Simulation summary

Within HSE06, tin on gallium's site with extra fluorine near the interface of amorphous SiO2 on amorphous InGaZnO4, model 2 (depth in a-InGaZnO4 = 3.9 Å, relative to interface 1) (remark: one site in one model; shallow levels aren't counted) is found to have a thermodynamically stable charge state for all Fermi levels in the gap of amorphous InGaZnO4 of 0.00 e.